Within DFT (PBE), theta-TaN (11-20) (film thickness 8.9 Å) is found to have a density of states within about 0.2 eV of the Fermi energy of 0.530 states/eV per atom.
The (11-20) surface of SnCd2Se2Te in P-3m1 (8.3 Å film) was studied in DFT-LDA (remark: doubtful), where its density of states within about 0.2 eV of the Fermi energy equals 0.094 states/eV per atom.
Within DFT (PBEsol), Nb2CN (10-10) in R-3m, rhombohedral (film thickness 3.6 Å) is found to have a density of states within about 0.2 eV of the Fermi energy of 0.485 states/eV per atom.
Within DFT (PBE), MgZrSb2 (11-20) in R-3m, rhombohedral (film thickness 8.1 Å) (remark: doubtful) is found to have a density of states within about 0.2 eV of the Fermi energy of 0.249 states/eV per atom.